We ran r2SCAN on Sr2CuPdO4 (P4/mmm) and found that its magnetization M is 0.0 μ_B/atom. We ran r2SCAN on Ti4NbIn5 (P4/mmm) and found that its magnetization M is 0.0 μ_B/atom. When Ba2PaBr8 (C2/m) is calculated with r2SCAN+rVV10, the magnetization M is 0.1 μ_B/atom. We ran r2SCAN+rVV10 on Rb2RhS2 (Immm) and found that its magnetization M is 0.0 μ_B/atom. When Y2NiPdO6 (C2/m) is calculated with r2SCAN+U, the magnetization M is 0.0 μ_B/atom. We ran r2SCAN on LaCo8P5 (Pmmn) and found that its magnetization M is 0.0 μ_B/atom. When Sc4CoPdCu2 (R-3m) is calculated with r2SCAN, the magnetization M is 0.0 μ_B/atom. We ran r2SCAN+rVV10 on Cs2PaPuS4 (P2/m) and found that its magnetization M is 0.9 μ_B/atom. When Cr2PSe6 (P-31m) is calculated with r2SCAN+rVV10, the magnetization M is 0.0 μ_B/atom. We ran r2SCAN on HfCo2Sn2 (Pmmn) and found that its magnetization M is 0.1 μ_B/atom. When NaCu2SnF8 (Cmmm) is calculated with r2SCAN, the magnetization M is 0.1 μ_B/atom. When Fe4Ir2AlSi (P-4m2) is calculated with r2SCAN, the magnetization M is 1.3 μ_B/atom. When K2CaVF6 (Fm-3m) is calculated with r2SCAN+U, the magnetization M is 0.0 μ_B/atom. When Fr2KZnF6 (Fm-3m) is calculated with r2SCAN, the magnetization M is 0.1 μ_B/atom. When CsTlIrF6 (P312) is calculated with r2SCAN, the magnetization M is 0.0 μ_B/atom. We ran r2SCAN on K3Cu2PdF9 (P4/mmm) and found that its magnetization M is 0.0 μ_B/atom. We ran r2SCAN+rVV10 on RbAg2TcCl8 (P-1) and found that its magnetization M is 0.0 μ_B/atom. We ran r2SCAN on UGeS (P4/nmm) and found that its magnetization M is 0.0 μ_B/atom. When Li3NiMn3O8 (P-1) is calculated with r2SCAN+U, the magnetization M is 0.5 μ_B/atom. When Ba4TaP4 (P4_2/nmc) is calculated with r2SCAN+rVV10, the magnetization M is 0.1 μ_B/atom. When Sc4MgHf (P4/mmm) is calculated with r2SCAN, the magnetization M is 0.0 μ_B/atom. When CrCoAs2 (P-3m1) is calculated with r2SCAN, the magnetization M is 0.8 μ_B/atom. When VIr (Cmcm) is calculated with r2SCAN, the magnetization M is 0.0 μ_B/atom. We ran r2SCAN on V3Ru4Ge (R-3m) and found that its magnetization M is 0.2 μ_B/atom.